Calculated properties

Ga2O3 in the amorphous phase, Ga atom (neighbours O at 1.85, 1.87 and 1.87 Å; nearest metal Ga at 2.66 Å; 1.19 Å from the defect) with the most spin in its sphere at an O vacancy holding one H (charge 0; as H on metal; the missing O was bonded to 3 Ga; nearest metals Ga at 1.2 Å, Ga at 1.8 Å, Ga at 2.5 Å, Ga at 3.1 Å and Ga at 3.2 Å)
functional: HSE06 on r2SCAN geometries
remark: a learned potential made the glass; this form is never the stable one in HSE06
spin-up minus spin-down s-electron count in the atomic PAW sphere: 0.121 electrons
p-projected spin density integrated over the atomic PAW sphere: 0.129 electrons
l = 2 spin population in the atom's PAW augmentation sphere: 0.011 electrons